Formula; System; Functional; Remark; Result
free-standing (110) slab of monoclinic (P21/c) HfO2 with 8 cation layers; with 3 × (O replaced by 2 F) on each face per 38 Å² cell; r2SCAN+rVV10; not checked against measurements; "change from the bulk in the spacing between cation layers 1 and 2 (counted from the surface, mean of both faces) 6.1 %; change from the bulk in the spacing between cation layers 2 and 3 (counted from the surface, mean of both faces) -0.2 %; change from the bulk in the spacing between cation layers 3 and 4 (counted from the surface, mean of both faces) 1.0 %; change from the bulk in the spacing between cation layers 4 and 5 (counted from the surface, mean of both faces) -0.2 %"
freestanding (011)-oriented ZrO2 thin film 8 cation layers thick, cut from the ferroelectric orthorhombic Pca2_1 phase; polar axis c, at +3% biaxial strain, bare, faces named by its polarization as cut; r2SCAN+rVV10; "this method missed its lab check; the film left that phase as it relaxed, and what it became depends on the search"; "change from the bulk in the spacing between cation layers 1 and 2 (counted from the polarization's positive face) -41.4 %; change from the bulk in the spacing between cation layers 2 and 3 (counted from the polarization's positive face) 44.7 %; change from the bulk in the spacing between cation layers 3 and 4 (counted from the polarization's positive face) -33.6 %; change from the bulk in the spacing between cation layers 4 and 5 (counted from the polarization's positive face) 40.0 %; change from the bulk in the spacing between cation layers 5 and 6 (counted from the polarization's positive face) -33.5 %; change from the bulk in the spacing between cation layers 6 and 7 (counted from the polarization's positive face) 44.7 %"